Computed values

AgIn3P2Te2 (P-4m2), at 300 K by r2SCAN+rVV10 -> lattice thermal conductivity (κl) along [100] 2.4 W/(m K), κL along b 2.4 W/(m K), c-axis lattice thermal conductivity 0.95 W/(m K)
AlGeSe (R-3m), at 600 K by r2SCAN+rVV10 -> phonon thermal conductivity 10 W/(m K), κ_lat without phonon-isotope scattering 11 W/(m K), lattice contribution to the thermal conductivity with 100 nm grains 5.7 W/(m K), phonon thermal diffusivity 6.1 mm²/s, constant-volume volumetric heat capacity ρc_v 1.67 MJ/(m³ K), specific-heat-weighted anharmonic phonon linewidth in percent of frequency 1.4
perovskite SrHfS3 (Pnma), at 600 K by r²SCAN -> lattice thermal conductivity (κl) along [100] 1.3 W/(m K), κL along b 1.2 W/(m K), c-axis lattice thermal conductivity 1.1 W/(m K)
SrZnO2 (P3121), at 300 K by r²SCAN -> phonon thermal conductivity 1.8 W/(m K), κ_lat without phonon-isotope scattering 1.8 W/(m K), lattice contribution to the thermal conductivity with 100 nm grains 1.7 W/(m K), phonon thermal diffusivity 0.80 mm²/s, constant-volume volumetric heat capacity ρc_v 2.31 MJ/(m³ K), specific-heat-weighted anharmonic phonon linewidth in percent of frequency 4.5
Pd3(AsO4)2 (P-1), at 300 K by r²SCAN -> phonon thermal conductivity 10 W/(m K), κ_lat without phonon-isotope scattering 10 W/(m K), lattice contribution to the thermal conductivity with 100 nm grains 5.8 W/(m K), phonon thermal diffusivity 4.7 mm²/s, constant-volume volumetric heat capacity ρc_v 2.15 MJ/(m³ K), specific-heat-weighted anharmonic phonon linewidth in percent of frequency 1.6
Mn3CrO6 (R-3), at 600 K by r2SCAN+U -> lattice thermal conductivity (κl) along [100] 3.8 W/(m K), κL along b 3.8 W/(m K), c-axis lattice thermal conductivity 3.7 W/(m K)
La2O2(O2) (C2/m), at 600 K by r²SCAN -> lattice thermal conductivity (κl) along [100] 4.8 W/(m K), κL along b 4.5 W/(m K), c-axis lattice thermal conductivity 3.4 W/(m K)
spinel ZnMn2O4, at 300 K by r2SCAN+U -> phonon thermal conductivity 20 W/(m K), κ_lat without phonon-isotope scattering 20 W/(m K), lattice contribution to the thermal conductivity with 100 nm grains 9.5 W/(m K), phonon thermal diffusivity 6.7 mm²/s, constant-volume volumetric heat capacity ρc_v 2.92 MJ/(m³ K), specific-heat-weighted anharmonic phonon linewidth in percent of frequency 1.4
Bi3(TeO6)(BO3) (P63), at 600 K by r²SCAN -> lattice thermal conductivity (κl) along [100] 1.3 W/(m K), κL along b 1.3 W/(m K), c-axis lattice thermal conductivity 1.5 W/(m K)
BaZnGeSe4 (Ama2), at 300 K by r2SCAN+rVV10 -> lattice thermal conductivity (κl) along [100] 1.4 W/(m K), κL along b 1.7 W/(m K), c-axis lattice thermal conductivity 2.8 W/(m K)
ZnSiAsP (I212121), at 600 K by r²SCAN -> phonon thermal conductivity 8.9 W/(m K), κ_lat without phonon-isotope scattering 9.1 W/(m K), lattice contribution to the thermal conductivity with 100 nm grains 4.0 W/(m K), phonon thermal diffusivity 4.5 mm²/s, constant-volume volumetric heat capacity ρc_v 1.98 MJ/(m³ K), specific-heat-weighted anharmonic phonon linewidth in percent of frequency 1.6
BaCo3O6 (C2/m), at 600 K by r2SCAN+U -> lattice thermal conductivity (κl) along [100] 18 W/(m K), κL along b 17 W/(m K), c-axis lattice thermal conductivity 3.6 W/(m K)